{"formula": "Ga2 Se1 Te2", "sg": "Imm2, no. 44", "xc": "r2SCAN+rVV10", "bulk over shear modulus": 1.56, "longitudinal sound speed [km/s]": 3.26, "transverse sound speed [km/s]": 1.92, "mean sound speed [km/s]": 2.13, "Debye temperature [K]": 205, "minimum lattice thermal conductivity [W/(m K)]": 0.42}
{"formula": "Au1 Pt2 Zn1", "sg": "R-3m, no. 166", "xc": "DFT (r2SCAN)", "states at the Fermi level [per eV per atom]": 0.43}
{"formula": "CuMn2O5", "sg": "Cc", "xc": "hybrid DFT (HSE06)", "calculated least direct gap [eV]": 1.68}
{"formula": "FeF3", "sg": "Pm-3m", "xc": "r2SCAN + spin-orbit coupling", "orbital moments (spins along a, Fe) [μB]": 0.009}
{"formula": "TaNbGe4", "sg": "C2/m", "xc": "DFT (r2SCAN)", "unscreened plasma energy of free electrons [eV]": 5.54, "least unscreened plasma energy over polarisations [eV]": 4.58, "lowest plasmon [eV]": 19.41, "sunlight absorbed by an opaque piece [%]": 42, "daylight through a 10 nm film [%]": 17, "width of hyperbolic range [eV]": 0.00}
{"formula": "CoF2·2H2O", "sg": "P-1, no. 2", "xc": "r2SCAN+U+rVV10", "largest spin moment within a sphere [μB]": 2.64}
{"formula": "Sc6 Se8 Zr1", "sg": "Fm-3m, no. 225", "xc": "DFT (r2SCAN)", "mean Bader basin volume (Sc) [Å³]": 11.3, "mean Bader basin volume (Zr) [Å³]": 15.0, "mean Bader basin volume (Se) [Å³]": 29.7}
{"formula": "Cs2RbLuF6", "sg": "Fm-3m", "xc": "hybrid DFT (HSE06)", "calculated band gap [eV]": 8.12}
{"formula": "Ag1 Al5 Zn6", "sg": "C2/m, no. 12", "xc": "DFT (r2SCAN)", "states at the Fermi level per eV per atom of its element (Ag 4d)": 0.058, "states at the Fermi level per eV per atom of its element (Zn 3d)": 0.010, "states at the Fermi level per eV per atom of its element (Al 3p)": 0.25}
{"formula": "F7 Tl3 Zn2", "sg": "I4/mmm, no. 139", "xc": "DFT (r2SCAN)", "mean electron mass [m_e]": 0.75}
{"formula": "Bi2 Ca1 O4", "sg": "C2/m, no. 12", "xc": "r2SCAN+rVV10", "electron density of states mass [m_e]": 0.56, "effective density of conduction states at 300 K [per cm³]": 1.1e+19, "distance to the next conduction band [eV]": 2.23, "hole mass [m_e]": 2.8, "hole density of states mass [m_e]": 5.3, "effective density of valence states at 300 K [per cm³]": 3.1e+20}
{"formula": "La6Sn2Si", "sg": "Amm2", "xc": "DFT (r2SCAN)", "nearest neighbours (La–Si) [Å]": 3.07, "nearest neighbours (La–La) [Å]": 3.10, "nearest neighbours (La–Sn) [Å]": 3.28}